Calculated properties

Calculations on an M-phase (P21/c) Hf0.5Zr0.5O2 (111) film with 6 layers of metal ions and vacuum on both sides (Hf and Zr in alternate planes, bare, doped with 2 N for O and 1 O vacancy per 49 Å² cell, dopants in the outermost cation layer) with r2SCAN on r2SCAN+rVV10 geometries (remark: the same calculation in r2SCAN+rVV10 missed its lab check) yield an E_seg relative to the film center (negative favors segregation) of -0.553 eV per N.
Calculations on Si substituting for Hf at the (110) twin boundary in monoclinic HfO2 (substituting on the most open Hf site, charge 0, one solute atom per 1.15 nm²) with DFT-r2SCAN (remark: not checked against measurements) yield a segregation energy relative to a substitutional site in bulk HfO2 (negative = favorable segregation) of -1.21 eV.
Calculations on a pair made of F at the O position and Ge at the Y position in cubic yttrium sesquioxide (Ia-3) (charge -1, spin 1/2, on the Y site with 6 O at a mean 2.28 Å, about C1 symmetry, nucleus: F with 3 Y at 2.20 to 2.38 Å, part of the defect, 2.93 Å from the atom with the most spin) with DFT-HSE06 yield a local spin population from Voronoi analysis of 0.004 electrons and a spin-up minus spin-down p occupation in the atom's PAW sphere of -0.001 electrons.
Calculations on thermal atomic layer deposition of TiSi2 from TiI4 followed by SiH3CH3 on the Si/Ti-terminated (131) surface of C54-TiSi2 (indexed with a < b < c) (doses: 10 Pa for 2 s then 100 Pa for 10 s, with 5 s purges) with a mean-field microkinetic model on optB88-vdW//rev-vdW-DF2 (worse than guessing on published processes) (remark: this model missed its lab check; saturation is unsure, as dense layers rebuild the surface; no growth of TiSi2, with solid SiC favoured; that may be false, as this functional puts deposition too far uphill) yield a net growth per cycle (GPC) of Si at 100 °C of 0.00 atoms/nm² and a net growth per cycle (GPC) of Ti at 100 °C of 0.00 atoms/nm².
With harmonic transition-state theory on r2SCAN+rVV10//rev-vdW-DF2, we obtain for Al(C2H5)3* → Al(C2H5)2* + C2H5* over IrAl(110) terminated by Al and Ir, PF3 precoverage 2.9 nm⁻² (cell cross-section 1.02 nm^2) (remark: the same calculation in rev-vdW-DF2 missed its lab check on clean surfaces' barriers; a bond is so stretched that an adsorbate may be little more than its pieces; an adsorbed state may be short-lived; it may split as it lands; the barrier may be far too high, as the path may not begin at the reactant's lowest pose; the saddle has no imaginary mode on a rigid slab; may be too fast, as any rise to the separated fragments isn't counted) a log10 of the rate constant of the forward reaction in s⁻¹ at 200 °C of 7.8, a log10 of the rate constant of the forward reaction in s⁻¹ at 300 °C of 8.6 and a log10 of the rate constant of the forward reaction in s⁻¹ at 400 °C of 9.2.
With r2SCAN+rVV10, we obtain for an O atom (in ClOV; bonded to V; accepting an H bond from O) of the adsorbed product of the step O-VOCl2* + H → O-VOCl* + HCl (earlier: VOCl3 binds at O-H and loses Cl as HCl) on low-cristobalite SiO2 (101) facet terminated by single silanols at 4.9/nm² (adsorption density 0.61 nm⁻²) (remark: the product may have lower forms) an O-V bond distance of 1.59 Å, a H···A distance as acceptor A in O–H···A of 1.72 Å and a z coordinate relative to the highest non-hydrogen atom of the slab without adsorbate of 1.3 Å.
Calculations on F segregant at the Al-terminated Cu(111)/α-Al2O3(0001) coincidence interface (one solute per 0.72 nm² of interface, lattice-matched at 13:4 surface cells with a 13.9° twist, mismatch strain of -4.2% and -4.2% taken up by Al2O3) with DFT-r2SCAN (remark: not checked against measurements; an idealized interface, with no sites tried inside the Al2O3; the cell's two interfaces act on each other across the thin layer) yield an energy change on moving the solute from a substitutional site in bulk Cu to the most stable segregation site of -2.46 eV.
With DFT-r2SCAN, we obtain for Na diffusion by exchange with a vacancy in MoP (molybdenum monophosphide) (P-6m2) (substituting for Mo, as a complex with a vacant Mo site) (remark: this method missed its lab check; a structure wasn't relaxed in its final electronic state) an activation energy of diffusion at a fixed vacancy concentration of 3.71 eV.